Relaxed structures from a DFT study of the aqueous cleavage of the Sc-N bond of ScF2(H2O)-NHSc(OH)2(H2O) (a cluster model of ScN) by HCl; 3 further explicit waters, its parts already together

They can include metastable forms and fragments. Learned potentials proposed many of the starting structures.

The reactants' complex (1 Cl, 2 F, 14 H, 1 N, 7 O and 2 Sc atoms, singlet), relaxed in B3LYP-D4 in a continuum of water:
27
pbc="F F F"
O 0.183 1.94 3.445
Sc -0.193 0.778 1.933
O -1.659 -0.578 1.772
O 1.102 -0.887 2.629
N 1.159 0.802 0.224
Sc 0.965 -0.908 -1.148
O 0.254 0.519 -2.716
F 1.325 -2.153 0.338
F 2.71 -0.862 -1.968
Cl -2.563 1.495 -1.951
O -1.218 -1.109 -0.755
O -1.485 2.191 0.858
O 0.466 -2.577 -2.579
H -0.165 1.946 4.347
H -0.629 0.946 -2.561
H 1.965 -0.656 3.007
H 1.282 -1.49 1.861
H 1.056 1.671 -0.308
H 2.128 0.803 0.562
H 0.858 1.233 -2.974
H -1.775 -0.425 -1.193
H -1.683 -1.358 2.345
H -1.448 -1.016 0.226
H -1.238 3.129 0.838
H -1.834 1.977 -0.049
H -0.467 -2.79 -2.74
H 0.905 -2.62 -3.445

The products' complex (1 Cl, 2 F, 14 H, 1 N, 7 O and 2 Sc atoms, singlet), relaxed in B3LYP-D4 in a continuum of water:
27
pbc="F F F"
O -1.598 -0.327 1.362
Sc -1.14 -1.763 0.041
O -1.621 -3.667 0.215
O -0.111 -1.081 -1.549
N -3.105 -1.435 -1.12
Sc 1.974 1.766 0.743
O 1.62 3.593 -0.518
F 1.948 0.098 1.782
F 2.193 2.991 2.222
Cl 4.381 1.686 0.122
O 1.641 0.746 -1.179
O 0.75 -2.102 1.139
O -0.193 1.76 0.896
H -1.746 -0.468 2.307
H -3.928 -1.673 -0.559
H -0.471 -1.047 -2.446
H 1.147 3.509 -1.361
H -3.158 -2.008 -1.967
H -3.229 -0.463 -1.419
H 1.298 4.412 -0.108
H 2.43 0.485 -1.677
H -1.19 -4.281 0.826
H 0.934 0.016 -1.338
H 1.257 -1.283 1.392
H 1.395 -2.728 0.774
H -0.715 2.33 0.312
H -0.764 0.932 1.105

An intermediate (1 Cl, 2 F, 14 H, 1 N, 7 O and 2 Sc atoms, singlet), relaxed in B3LYP-D4 in a continuum of water:
27
pbc="F F F"
O -2.996 -0.677 2.314
Sc -1.56 -0.569 0.993
O -1.115 -1.856 -0.472
O -0.153 -1.63 2.335
N -0.122 1.058 1.051
Sc 1.758 0.86 -0.071
O -1.532 1.217 -2.621
F 0.895 1.591 -1.686
F 2.601 2.507 0.487
Cl 2.701 -0.503 1.908
O 3.683 0.484 -1.211
O -2.793 0.538 -0.42
O 1.329 -1.142 -0.979
H -3.894 -1.023 2.219
H -1.502 0.47 -3.238
H -0.371 -1.672 3.279
H 0.796 -1.353 2.281
H -0.575 1.912 0.71
H 0.119 1.251 2.029
H -0.598 1.345 -2.319
H 3.883 -0.407 -1.54
H -1.67 -1.994 -1.252
H 4.518 0.83 -0.858
H -2.353 0.814 -1.282
H -3.322 1.291 -0.113
H 1.9 -1.869 -0.687
H 0.375 -1.473 -0.855

An intermediate (1 Cl, 2 F, 14 H, 1 N, 7 O and 2 Sc atoms, singlet), relaxed in B3LYP-D4 in a continuum of water:
27
pbc="F F F"
O -2.094 -0.361 2.364
Sc -1.432 -0.395 0.511
O -1.122 -0.157 -1.707
O -0.245 -2.02 0.611
N 0.165 1.112 0.642
Sc 2.139 0.929 -0.288
O -3.121 -1.705 -0.301
F 1.4 0.291 -2.025
F 2.267 2.786 -0.845
Cl 3.447 1.239 1.848
O 4.185 0.475 -1.211
O -2.994 1.195 0.031
O 2.176 -1.238 0.263
H -2.793 0.18 2.754
H -4.029 -1.385 -0.175
H -1.457 -0.866 -2.277
H -0.345 -2.679 1.313
H -0.23 1.999 0.31
H 0.327 1.266 1.644
H -3.127 -2.631 -0.011
H 4.966 0.87 -0.791
H -0.166 -0.019 -1.948
H 4.293 0.626 -2.164
H -3.262 1.808 0.733
H -2.879 1.736 -0.767
H 2.692 -1.435 1.059
H 1.24 -1.617 0.428

A reactant or product on its own (1 Cl, 2 F, 2 H, 1 O and 1 Sc atoms, singlet), relaxed in B3LYP-D4 in a continuum of water:
7
pbc="F F F"
O 0.211 -0.013 -1.338
Sc 0.064 0.091 0.779
F 0.263 1.883 1.32
F 1.425 -0.987 1.509
Cl -2.065 -0.699 1.489
H 0.389 -0.842 -1.816
H -0.287 0.566 -1.941
